First-principles data

Task: estimate the HSE06 with spin-orbit coupling where it matters, averaged at 300 K, over all directions result for B2AsP (I-42d).
Answer: HSE06 mean hole effective mass mh* 0.39 m0

When CdSe (P63mc) is measured, the hole mass is 0.6 m_e (density-of-states).
Task: estimate the HSE06 with spin-orbit coupling where it matters, averaged at 300 K, over all directions result for zinc-blende cadmium(II) selenide.
Answer: HSE06 mean hole effective mass mh* 0.70 m0

Q: What does HSE06 with spin-orbit coupling where it matters, averaged at 300 K, over all directions give for TlIn2GaSe4 (I222)?
A: The HSE06 mean hole effective mass mh* is 0.51 m0.

Q: What does HSE06 with spin-orbit coupling where it matters, averaged at 300 K, over all directions give for Ba2S3 (I41md)?
A: The HSE06 mean hole effective mass mh* is 1.27 m0.

Q: What does HSE06 with spin-orbit coupling where it matters, averaged at 300 K, over all directions give for Ba4P2O (Cmce)?
A: The HSE06 mean hole effective mass mh* is 0.89 m0.

Q: What does HSE06 with spin-orbit coupling where it matters, averaged at 300 K, over all directions give for Cd5SeS4 (I-4) (carriers: holes)?
A: The HSE06 mean hole effective mass mh* is 0.93 m0.

Task: estimate the HSE06 with spin-orbit coupling where it matters, averaged at 300 K, over all directions result for chalcopyrite BeSnAs2.
Answer: HSE06 mean hole effective mass mh* 0.33 m0

Q: What does HSE06 with spin-orbit coupling where it matters, averaged at 300 K, over all directions give for Ca5As4P4 (C2/m)?
A: The HSE06 mean hole effective mass mh* is 0.69 m0.

Task: estimate the HSE06 with spin-orbit coupling where it matters, averaged at 300 K, over all directions result for Ca3AlAs3 (Pnma).
Answer: HSE06 mean hole effective mass mh* 0.60 m0

Task: estimate the HSE06 with spin-orbit coupling where it matters, averaged at 300 K result for BaAs2P (C2/m).
Answer: HSE06 mean hole effective mass mh* 0.56 m0

Q: What does HSE06 with spin-orbit coupling where it matters, averaged at 300 K, over all directions give for BaCdPF (P4/nmm)?
A: The HSE06 mean hole effective mass mh* is 0.76 m0.

Q: What does HSE06 with spin-orbit coupling where it matters, averaged at 300 K, over all directions give for MgCd2S3 (Cmc21)?
A: The HSE06 mean hole effective mass mh* is 1.54 m0.